| compound | space group | system | theory | remark | surface energy [J/m²] |
|---|---|---|---|---|---|
| (110)-oriented Sn<sub>2</sub>Cu surface | Fm-3m, cubic | 11.3 Å film | GGA-PBEsol | - | 0.62 |
| (110)-oriented Ni<sub>8</sub>Fe<sub>3</sub> surface | C2/m, monoclinic | 9.5 Å film | GGA-PBEsol | - | 2.99 |
| V4Al5 | I4/mmm | (001) surface, 3.5 Å film | DFT-LDA | doubtful: it includes the strain energy of another functional's geometry | 2.12 |
| GeC | P-6m2 | (11-20) surface, 8.0 Å film | DFT-LDA | doubtful: it includes the strain energy of another functional's geometry | 2.02 |
| MnY2AsO8 (100) surface | I-4m2 | 7.1 Å film | HSE | - | 0.54 |
| Pt5PdCu4 | P4/mmm | (110) surface, 5.8 Å film | HSE | doubtful: it includes the strain energy of another functional's geometry | 1.83 |
| (010)-oriented CaH<sub>2</sub>F<sub>4</sub> surface | Fddd, orthorhombic | 7.5 Å film | DFT-LDA | doubtful: it includes the strain energy of another functional's geometry | 0.66 |
| Co2Pd6Ni | Fmmm | (100) surface, 5.7 Å film | HSE | doubtful: it includes the strain energy of another functional's geometry | 1.48 |
| La6CO5 | C2/m | (010) surface, 10.9 Å film | WC | doubtful: it includes the strain energy of another functional's geometry | 1.37 |
| (100)-oriented PdV<sub>5</sub> surface | C2/m, monoclinic | 8.9 Å film | HSE | doubtful: it includes the strain energy of another functional's geometry | 2.98 |
| (110)-oriented Ti<sub>8</sub>C<sub>3</sub>N<sub>2</sub> surface | C2/m, monoclinic | 5.1 Å film | DFT-LDA | doubtful: it includes the strain energy of another functional's geometry | 2.77 |
| (110)-oriented Al<sub>3</sub>Ni<sub>2</sub>Ta surface | P4/mmm, tetragonal | 6.1 Å film | GGA-PBEsol | - | 2.06 |
| (100)-oriented RhRuSrSi<sub>2</sub> surface | I-4m2, tetragonal | 6.2 Å film | DFT-LDA | doubtful: it includes the strain energy of another functional's geometry | 2.05 |
| In4GaAs5 | I-4 | (100) surface, 14.2 Å film | GGA-PBEsol | - | 0.79 |
| (101)-oriented Rb<sub>2</sub>TeCl<sub>6</sub> surface | I4/m, tetragonal | 17.7 Å film | GGA-PBEsol | - | 0.06 |
| (0001)-oriented HfSi<sub>2</sub> surface | P6<sub>2</sub>22, hexagonal | 11.3 Å film | DFT-LDA | doubtful: it includes the strain energy of another functional's geometry | 2.12 |
| CaSn4Se6 | Cmm2 | (010) surface, 8.8 Å film | PET-OMat-S (machine-learned potential) | - | 0.14 |
| CsAcS2 | R3m | (11-20) surface, 8.8 Å film | r2SCAN+rVV10 | - | 0.69 |
| (010)-oriented Zn<sub>2</sub>MgS<sub>2</sub>Se surface | Imm2, orthorhombic | 11.8 Å film | vdW-DF2 | doubtful: it includes the strain energy of another functional's geometry | 0.57 |
| (001)-oriented NbTa<sub>4</sub> surface | I4/m, tetragonal | 11.5 Å film | DFT-LDA | doubtful: it includes the strain energy of another functional's geometry | 2.84 |
| (010)-oriented orthorhombic-II HfO<sub>2</sub> surface | - | 4.9 Å film | SevenNet-0 (machine-learned potential) | - | 0.72 |
| (101)-oriented SnCu<sub>2</sub>Sc<sub>2</sub> surface | P4/mbm, tetragonal | 9.3 Å film | HSE12s | doubtful: it includes the strain energy of another functional's geometry | 1.44 |
| (110)-oriented CsBr<sub>2</sub> surface | I4/mmm, tetragonal | 10.3 Å film | WC | - | 0.10 |
| (311)-oriented cubic SnCa<sub>2</sub> surface | - | 11.3 Å film | BEEF-vdW | doubtful: it includes the strain energy of another functional's geometry | 0.94 |
| MgZn4Se4Te | Imm2 | (010) surface, 6.1 Å film | GGA-PBEsol | - | 0.43 |
| Y8IrZn2 | C2/m | (100) surface, 8.4 Å film | vdW-DF3-opt1 | doubtful: it includes the strain energy of another functional's geometry | 1.28 |
| (100)-oriented Pd<sub>3</sub>Pt<sub>4</sub>Sb surface | I4/mmm, tetragonal | 6.0 Å film | GGA-PBEsol | - | 1.78 |
| (001)-oriented CuPt<sub>2</sub> surface | Cmcm, orthorhombic | 3.9 Å film | MEAM (force field) | - | 2.05 |
| Zr2Mo2C3 | R3m | (11-20) surface, 7.9 Å film | GGA-PBEsol | - | 2.75 |
| USiSe | I4/mmm | (100) surface, 3.9 Å film | PET-OMat-S (machine-learned potential) | - | 0.95 |
| (010)-oriented BiCuBaSe<sub>3</sub> surface | P2<sub>1</sub>/m, monoclinic | 10.4 Å film | r²SCAN | - | 0.52 |
| (110)-oriented CuRuMo<sub>2</sub> surface | P4mm, tetragonal | 4.5 Å film | optB88-vdW | doubtful: it includes the strain energy of another functional's geometry | 2.13 |